{"formula": "polar orthorhombic (Pca21) HfO2 with Y on 6.25% of the cation sites and compensating vacancies on 1.56% of the O sites", "case": "(001) film at -2% biaxial strain, one quasi-random Hf30Y2O63 cell, single domain, axis 1 the long one and 3 along the polarization as counted from fluorite", "xc": "r2SCAN+rVV10", "remark": "not checked against measurements", "piezoelectric constant e33 [C/m²]": -0.84, "piezoelectric constant e31 [C/m²]": -0.69, "piezoelectric constant e32 [C/m²]": -1.46, "piezoelectric constant e15 [C/m²]": 0.01, "piezoelectric constant e24 [C/m²]": 0.74}
{"formula": "polar orthorhombic (Pca21) ZrO2 with Mo on 6.25% of the cation sites and compensating vacancies on 3.12% of the cation sites", "case": "stress-free, one quasi-random Zr29Mo2O64 cell, single domain, axis 1 the long one and 3 along the polarization as counted from fluorite", "xc": "LDA", "remark": "not checked against measurements", "piezoelectric constant e33 [C/m²]": -1.70, "piezoelectric constant e31 [C/m²]": -1.57, "piezoelectric constant e32 [C/m²]": -1.57, "piezoelectric constant e15 [C/m²]": -0.22, "piezoelectric constant e24 [C/m²]": 0.68}
{"formula": "HfO2 (polar orthorhombic, Pca2_1) co-doped with La on 3.12% and Al on 3.12% of cation sites, with charge-compensating vacancies on 1.56% of the O sublattice", "case": "fully relaxed (zero stress), one Hf30LaAlO63 SQS realization, single ferroelectric domain, Voigt axes 1 ∥ long lattice vector and 3 ∥ P counted from fluorite", "xc": "HSE", "remark": "not checked against measurements", "piezoelectric constant e33 [C/m²]": -1.38, "piezoelectric constant e31 [C/m²]": -1.69, "piezoelectric constant e32 [C/m²]": -1.53, "piezoelectric constant e15 [C/m²]": -0.28, "piezoelectric constant e24 [C/m²]": 0.43}
{"formula": "wurtzite-type GaN with scandium substituted on 20.8% of the cation sites", "case": "fully relaxed, single Ga38Sc10N48 SQS, single domain", "xc": "LDA", "remark": "not checked against measurements", "piezoelectric constant e33 [C/m²]": 1.37, "piezoelectric constant e31 [C/m²]": -0.53, "piezoelectric constant e15 [C/m²]": -0.31, "piezoelectric constant e31,f of a clamped film [C/m²]": -1.09}
{"formula": "wurtzite-type GaN with boron substituted on 8.33% of the cation sites", "case": "(0001) film, εxx = εyy = +1%, single SQS cell (Ga44B4N48), single ferroelectric domain", "xc": "GGA-PBEsol", "remark": "not checked against measurements", "piezoelectric constant e33 [C/m²]": 0.76, "piezoelectric constant e31 [C/m²]": -0.29, "piezoelectric constant e15 [C/m²]": -0.20, "piezoelectric constant e31,f of a clamped film [C/m²]": -0.48}
{"formula": "wurtzite AlN with 25% B on the cation sublattice, the B atoms occupying only every other basal plane", "case": "Al36B12N48 periodic cell, no epitaxial constraint, relaxed lattice, free of domain walls", "xc": "r2SCAN+rVV10", "remark": "not checked against measurements", "piezoelectric constant e33 [C/m²]": 1.51, "piezoelectric constant e31 [C/m²]": -0.39, "piezoelectric constant e15 [C/m²]": -0.19, "piezoelectric constant e31,f of a clamped film [C/m²]": -0.81}
{"formula": "Pca2₁ HfO2 with 3.12% Sr on cation sites, compensated by vacancies on 1.56% of O sites", "case": "single-domain (001) epitaxial film at -3% in-plane biaxial strain, single Hf31SrO63 SQS, 1 ∥ long axis, 3 ∥ polarization defined relative to the fluorite phase", "xc": "LDA", "remark": "not checked against measurements; functionals disagree widely", "piezoelectric constant e33 [C/m²]": -0.77}
{"formula": "Pca2₁ HfO2 with 3.12% Be on cation sites, compensated by vacancies on 1.56% of O sites", "case": "single-domain (001) epitaxial film at -2% in-plane biaxial strain, single Hf31BeO63 SQS, 1 ∥ long axis, 3 ∥ polarization defined relative to the fluorite phase", "xc": "LDA", "remark": "not checked against measurements", "piezoelectric constant e33 [C/m²]": -1.36, "piezoelectric constant e31 [C/m²]": -0.58, "piezoelectric constant e32 [C/m²]": -1.66, "piezoelectric constant e15 [C/m²]": 0.17, "piezoelectric constant e24 [C/m²]": 0.89}